Calculated properties

| Crystal | Symmetry | System | Theory | Remark | Result |
|---|---|---|---|---|---|
| gas-phase fragmentation of the POBr<sub>3</sub>⁻ anion to PBr<sub>3</sub>⁻ and atomic oxygen | - | - | ωB97M-V//ωB97X-D3(BJ) | not checked against measurements | ΔE<sub>diss</sub>(0 K) 5.67 eV |
| a-Al<sub>2</sub>O<sub>3</sub> slab with 7.2 surface OH per nm² | - | Mo(CO)6 adsorbed on a full inhibitor layer of isopropanol (bound by iPrOH + OH* → C3H7O* + H2O; 3.6 per nm²), less one molecule per cell,, 1.11 nm² cell | r2SCAN+rVV10 | not checked against measurements; one patch of a glass that a learned potential made; the slab has a lower form | E<sub>ads</sub> of the molecule (negative = bound) -0.70 eV |
| surface-fluorinated monoclinic ZrO<sub>2</sub>(-111) (F coverage: 18.0 atoms/nm²) | - | ligand transfer F* + Hhfac → hfac* + HF, which hands hfac to a top Zr atom (originally bonded to 5 F and 3 O), 1.33 nm² cell | RPBE//r2SCAN+rVV10 | not checked against measurements; includes a rearrangement after desorption; the starting site has a lower form; the surface is metastable, as it has a lower form | desorption energy of the product molecule -0.84 eV |
| dehydrated a-SiO<sub>2</sub> (strained, exposed Si sites, 1.4 free OH nm⁻²) | - | surface O atom (bonded to Si, and to Si of the adsorbate; 0.4 Å below the adsorbate-free surface's top heavy atom) beside reacted SiH4 (split into SiH3 (on O) and H (on Si)), coverage 0.69 per nm² | PBEsol ΔSCF on r2SCAN+rVV10 geometries | its lab check passed, but had no case like this; one small patch, and a learned potential made the glass; the surface is metastable, as it has a lower form; other products may be lower | E<sub>B</sub>(O 1s) (adsorbate-free surface E<sub>vac</sub> = 0, calibrated to one experimental line) 538.27 eV; O 1s chemical shift referenced to the substrate's own O 1s line 0.10 eV |
| Ag<sub>3</sub>Pt | Pm-3m, no. 221 | - | r2SCAN + spin-orbit coupling | not checked against measurements | e-ph coupling constant 0.123; transport electron-phonon coupling constant λ<sub>tr</sub> 0.118; logarithmic average phonon frequency ω<sub>log</sub> 11.3 meV |
| SiClCH₃(a) → SiCH₃(a) + Cl(a) on the Ru(0001) facet | - | - | r2SCAN+rVV10//rev-vdW-DF2 | the same calculation in rev-vdW-DF2 missed its lab check | reaction barrier measured from the adsorbed reactant 0.02 eV |
| a-InGaZnO<sub>4</sub> obtained at a quenching rate of 270 K ps⁻¹ | - | O atom (bonded to 1 In, 1 Ga and 2 Zn; 3.06 Å from the defect) at an O vacancy holding one H (charge +1; as H on metal; the missing O was bonded to 1 In and 2 Zn; nearest metals Zn at 1.8 Å, In at 2.2 Å, Zn at 2.3 Å, In at 2.8 Å and Ga at 3.1 Å) | HSE06 on r2SCAN geometries | such values missed their lab check; a learned potential made the glass; includes a lasting rearrangement of the glass | ¹⁷O QCC (C_Q) 2.28 MHz |
| F⁻ binding to [VF<sub>2</sub>(H<sub>2</sub>O)<sub>4</sub>]⁺ in water (giving [VF<sub>3</sub>(H<sub>2</sub>O)<sub>3</sub>] + H<sub>2</sub>O) | - | - | r2SCAN-D4/SMD//B3LYP-D4 with 12 explicit outer waters | the same calculation in ωB97M-V/SMD missed its lab check; the method's mean absolute error on like measurements is 1.9 log units | binding constant expressed as log10 K at 25 °C 0.1 |
| the gas-phase dissociative electron attachment e⁻ + CuCl(NCMe) → CuCl⁻ + MeCN | - | NCMe: acetonitrile | CCSD(T)//ωB97X-D3(BJ) | not checked against measurements | E<sub>th</sub> (thermochemical, 0 K) 0.60 eV |
| gas-phase protolysis Pt(MeCp)(CH3)3 + HCl → Pt(MeCp)(CH3)2Cl + CH4 | - | - | ωB97M-V//ωB97X-D3(BJ) | this method missed its lab check on transition metals' reaction enthalpies | 298 K reaction enthalpy -74.5 kJ/mol; ΔG of reaction at 100 °C and 1 bar -69.8 kJ/mol; ΔG of reaction at 200 °C and 1 bar -68.8 kJ/mol; ΔG of reaction at 300 °C and 1 bar -67.6 kJ/mol; ΔG of reaction at 400 °C and 1 bar -66.4 kJ/mol |
| amorphous SiOCN containing 11 atomic percent hydrogen (modeled as Si<sub>40</sub>O<sub>40</sub>N<sub>18</sub>C<sub>10</sub>H<sub>14</sub>) | - | one Kr atom, at one cell's lowest site, centred 2.87 Å from the nearest atom of the undisturbed glass, closest contact Kr to H 2.81 Å | r2SCAN on r2SCAN+rVV10 geometries | not checked against measurements; the glass is a bond-switching model | incorporation energy E<sub>inc</sub> (free-gas reference, negative means bound) -0.10 eV |
| bare RuO2(110) | - | surface O atom (bonded to 3 Ru; 2.4 Å below the surface's top heavy atom; one of 6 alike) | RPBE ΔSCF on r2SCAN+rVV10 geometries | - | O 1s binding energy (referenced to the Fermi level, calibrated to one measured line) 529.33 eV; O 1s chemical shift referenced to the substrate's own O 1s line -0.20 eV |
| wurtzite AlN | P63mc | Mg on Al's site, with the pure elements as reservoirs | rev-vdW-DF2 with HSE06 band edges | not checked against measurements | defect formation energy E^f for a mid-gap Fermi level 1.75 eV; favored charge state for the Fermi level at the gap center -1 e |
| gaseous SbMe3 | - | name: trimethylantimony | ωB97M-V//ωB97X-D3(BJ) | - | Sb 5p contribution to the orbital from which the electron is removed in vertical ionisation 58 %; C 2p contribution to the orbital from which the electron is removed in vertical ionisation 16 %; Sb 5s contribution to the orbital from which the electron is removed in vertical ionisation 16 %; H 1s contribution to the orbital from which the electron is removed in vertical ionisation 7 %; rms radius of the hole orbital for vertical ionization 1.9 Å |
| pair of neutral As and Y atoms in vacuum | - | lowest electronic state found, classical scattering by the repulsive part of the potential, by centre-of-mass energy | scalar-relativistic PBE0 | not checked against measurements | transport cross section at 100 eV 4.56 Å²; transport cross section at 300 eV 2.77 Å²; transport cross section at 1000 eV 1.47 Å²; transport cross section at 3000 eV 0.779 Å² |
| pair of neutral Ni and Xe atoms in vacuum | - | lowest electronic state found, spin-unrestricted | scalar-relativistic r2SCAN | - | twice the total spin projection (2S_z) at 0.9 Å 0.00; twice the total spin projection (2S_z) at 1 Å 0.00; twice the total spin projection (2S_z) at 1.1 Å 0.00; twice the total spin projection (2S_z) at 1.2 Å 0.00; twice the total spin projection (2S_z) at 1.3 Å 0.00; twice the total spin projection (2S_z) at 1.4 Å 0.00 |